{"compound": "CoP2Zr", "space_group": "P4/nmm", "method": "DFT (PBE)", "near-Fermi-level density of states (DOS, window half-width ≈ 0.2 eV) [states/eV per atom]": 0.641}